Computed values

We ran r²SCAN+rVV10 on the reaction AlMe2(OiPr) → AlMe(OiPr)* + Me* (dissociative adsorption) on bare wurtzite ZnO(10-10) (1.34 nm² cell) and found that its q_B(reacting Zn, TS) is 1.14 e, its q_B(reacting O, TS) is -1.50 e, its q_B(reacting Al, TS) is 2.46 e and its q_B(reacting C, TS) is -0.39 e.